| crystal | symmetry | method | real part of the dielectric function at 633 nm | imaginary part of the dielectric constant at a wavelength of 633 nm |
|---|---|---|---|---|
| La3PSe2 | C2/m | r2SCAN+rVV10 | 2.1 | 1.4 |
| Pt2SnSi | Pmmn | r2SCAN meta-GGA | -8.4 | 16 |